Simulation summary

With HSE06-D3(BJ)//r2SCAN+rVV10, we obtain for the etch step (*O)SiF3 + HF(g) + H2O(g) → *OH + H2O(g) + SiF4(g) (HF breaking the last Si-O back bond, with H2O as the proton's relay; once the site has reacted with 2 HF) on α-cristobalite SiO2(101) with 4.9 F per nm² (1.63 nm² cell) (remark: the saddle covers only a later part of the step) a calculated HOMO–LUMO gap of the thin slab at the transition state, including surface states of 8.17 eV.
Calculations on the etch step (*Si)(*SiH)SiF2 + HF(g) → (*Si)SiF3 + *SiH2 (HF breaking the Si-Si chain bond; once the site has reacted with 1 HF) on Si(110) with a monolayer of H (one on each outermost Si atom) (1.25 nm² cell) with HSE06-D3(BJ)//r2SCAN+rVV10 (remark: its k-points omit Γ, so the gap may be too wide) yield a calculated band gap of the thin slab before the reaction step, including surface states of 2.49 eV, a slab HOMO energy vs. vacuum before the reaction step of -5.75 eV, a pre-reaction lowest unoccupied energy level of the slab with respect to vacuum of -3.26 eV, a calculated HOMO–LUMO gap of the thin slab at the transition state, including surface states of 2.41 eV and a calculated E_g of the thin slab with adsorbed products, surface states included of 2.45 eV.